First-principles data

With transition-state theory on ωB97M-V//r2SCAN+rVV10, we obtain for the reaction SiCl2(g) + H* → SiHCl2* (insertion in a surface bond) at a surface Si atom on H-covered Si(001)-2×1, strained by −3.0% in its plane (2.22 nm² cell) (remark: not checked against measurements) a log rate (base 10, s⁻¹ per free site) with the gas at 1 Torr as the initial state, at 400 °C of -1.3, a log rate (base 10, s⁻¹ per free site) with the gas at 1 Torr as the initial state, at 600 °C of -0.6, a log rate (base 10, s⁻¹ per free site) with the gas at 1 Torr as the initial state, at 800 °C of -0.1, a log rate (base 10, s⁻¹ per free site) with the gas at 1 Torr as the initial state, at 1000 °C of 0.2, a base-10 logarithm of the rate constant (s⁻¹) at 400 °C, with the adsorbed state as the initial state of 7.1 and a base-10 logarithm of the rate constant (s⁻¹) at 600 °C, with the adsorbed state as the initial state of 8.3.